{"compound": "ordered Hf0.2Ti0.8C", "space_group": "C2/m", "method": "PET-OMat-S (machine-learned potential)", "lowest Γ-point phonon frequency excluding acoustic modes (imaginary reported as negative) [1/cm]": 173.8}
{"compound": "Ca3MgIn", "space_group": "Cmcm", "method": "PET-OMAD-S (machine-learned potential)", "lowest Γ-point phonon frequency excluding acoustic modes (imaginary reported as negative) [1/cm]": 44.25}
{"compound": "Na2CrO4", "space_group": "I-42m", "method": "PET-OMat-S (machine-learned potential)", "lowest Γ-point phonon frequency excluding acoustic modes (imaginary reported as negative) [1/cm]": 88.25}
{"compound": "Ag3TeSe4", "space_group": "Pmn21", "method": "DFT-PBEsol", "lowest Γ-point phonon frequency excluding acoustic modes (imaginary reported as negative) [1/cm]": 18.92}
{"compound": "Mg4Pt2PdAg", "space_group": "R-3m", "method": "PET-OMat-S (machine-learned potential)", "lowest Γ-point phonon frequency excluding acoustic modes (imaginary reported as negative) [1/cm]": 66.12}
{"compound": "Mg3La3PdAu2", "space_group": "P-62m", "method": "MACE-MPA-0 (machine-learned potential)", "lowest Γ-point phonon frequency excluding acoustic modes (imaginary reported as negative) [1/cm]": 56.96}
{"compound": "Hf5Se4", "space_group": "I4/m", "method": "PET-MAD-S 1.6 (machine-learned potential)", "lowest Γ-point phonon frequency excluding acoustic modes (imaginary reported as negative) [1/cm]": 72.75}
{"compound": "Pt3Rh2", "space_group": "I4/mmm", "method": "DFT-PBEsol", "lowest Γ-point phonon frequency excluding acoustic modes (imaginary reported as negative) [1/cm]": 75.51}
{"compound": "RuLa3Te", "space_group": "C2/m", "method": "DFT-PBEsol", "lowest Γ-point phonon frequency excluding acoustic modes (imaginary reported as negative) [1/cm]": 43.27}
{"compound": "MnCo2Ga3", "space_group": "P4/mmm", "method": "DFT-r2SCAN", "lowest Γ-point phonon frequency excluding acoustic modes (imaginary reported as negative) [1/cm]": 109.3}
{"compound": "IrSrSi", "space_group": "P213", "method": "PET-MAD-S 1.6 (machine-learned potential)", "lowest Γ-point phonon frequency excluding acoustic modes (imaginary reported as negative) [1/cm]": 68.39}
{"compound": "Ni2Co6Fe", "space_group": "Immm", "method": "DFT-PBEsol", "lowest Γ-point phonon frequency excluding acoustic modes (imaginary reported as negative) [1/cm]": 113.7}
{"compound": "Cu2Ag2Co3", "space_group": "R3m", "method": "EAM (force field)", "lowest Γ-point phonon frequency excluding acoustic modes (imaginary reported as negative) [1/cm]": 38.88}
{"compound": "RhIrGe4", "space_group": "I41/amd", "method": "DFT-PBEsol", "lowest Γ-point phonon frequency excluding acoustic modes (imaginary reported as negative) [1/cm]": 67.96}
{"compound": "ordered W0.5Mo0.5Pt2", "space_group": "P4/mmm", "method": "PET-OMAD-S (machine-learned potential)", "lowest Γ-point phonon frequency excluding acoustic modes (imaginary reported as negative) [1/cm]": 49.02}
{"compound": "Ti6MoCo5", "space_group": "Immm", "method": "DFT-PBEsol", "lowest Γ-point phonon frequency excluding acoustic modes (imaginary reported as negative) [1/cm]": 137.3}
{"compound": "ordered BaCd0.5Zn0.5OS", "space_group": "P3m1", "method": "DFT-PBEsol", "lowest Γ-point phonon frequency excluding acoustic modes (imaginary reported as negative) [1/cm]": 48.92}
{"compound": "Zn2CdPbSe4", "space_group": "I-4", "method": "MACE-MPA-0+D3(BJ) (machine-learned potential)", "lowest Γ-point phonon frequency excluding acoustic modes (imaginary reported as negative) [1/cm]": 27.86}
{"compound": "ordered AlP0.2Sb0.8", "space_group": "R3m", "method": "PET-OMAD-S+D3(BJ) (machine-learned potential)", "lowest Γ-point phonon frequency excluding acoustic modes (imaginary reported as negative) [1/cm]": 36.50}
{"compound": "PdPtZrMg", "space_group": "F-43m", "method": "EAM (force field)", "lowest Γ-point phonon frequency excluding acoustic modes (imaginary reported as negative) [1/cm]": 112.5}
{"compound": "W2Nb2O11", "space_group": "R-3m", "method": "PET-OMat-S+D3(BJ) (machine-learned potential)", "lowest Γ-point phonon frequency excluding acoustic modes (imaginary reported as negative) [1/cm]": -39.96}
{"compound": "Co2SrGeN", "space_group": "Cmcm", "method": "DFT-PBEsol", "lowest Γ-point phonon frequency excluding acoustic modes (imaginary reported as negative) [1/cm]": 126.4}
{"compound": "PdLi2Br6", "space_group": "P-31m", "method": "rVV10", "lowest Γ-point phonon frequency excluding acoustic modes (imaginary reported as negative) [1/cm]": 47.96}
{"compound": "MgCd4Se2Te3", "space_group": "R3m", "method": "PET-MAD-S 1.6 (machine-learned potential)", "lowest Γ-point phonon frequency excluding acoustic modes (imaginary reported as negative) [1/cm]": 21.64}
{"compound": "Al5NiRh2Ru2", "space_group": "P4mm", "method": "PET-OMat-S (machine-learned potential)", "lowest Γ-point phonon frequency excluding acoustic modes (imaginary reported as negative) [1/cm]": 78.17}
{"compound": "Mg2ScZn", "space_group": "I4/mmm", "method": "DFT-PBEsol", "lowest Γ-point phonon frequency excluding acoustic modes (imaginary reported as negative) [1/cm]": 95.12}
{"compound": "MnK2H6", "space_group": "Fm-3m", "method": "PET-OMat-S (machine-learned potential)", "lowest Γ-point phonon frequency excluding acoustic modes (imaginary reported as negative) [1/cm]": 106.0}
{"compound": "BiCsN", "space_group": "C2/m", "method": "PET-OMat-S (machine-learned potential)", "remark": "doubtful: it relaxed to a cell whose proportions differ from the given one's by over 8%", "lowest Γ-point phonon frequency excluding acoustic modes (imaginary reported as negative) [1/cm]": -47.58}
{"compound": "GaAuBa", "space_group": "P213", "method": "PET-OMAD-S (machine-learned potential)", "lowest Γ-point phonon frequency excluding acoustic modes (imaginary reported as negative) [1/cm]": 22.15}
{"compound": "SnInZn", "space_group": "F-43m", "method": "DFT-PBEsol", "lowest Γ-point phonon frequency excluding acoustic modes (imaginary reported as negative) [1/cm]": 98.21}
{"compound": "Ni2SrF6", "space_group": "P-31m", "method": "SevenNet-0 (machine-learned potential)", "lowest Γ-point phonon frequency excluding acoustic modes (imaginary reported as negative) [1/cm]": 103.9}
{"compound": "Nb2YB6", "space_group": "P6/mmm", "method": "DFT-PBEsol", "lowest Γ-point phonon frequency excluding acoustic modes (imaginary reported as negative) [1/cm]": 209.0}